1. P42/nmc tetragonal modification of HfO₂, εxx = εyy = -3% referred to the polar phase's (011) plane, this phase's own lowest-energy orientation: r²SCAN+rVV10 (remark: the tetragonal cell is distorted, and is tetragonal only on average) Bader charge of Hf (average) 2.72 e, Bader charge of O (average) -1.36 e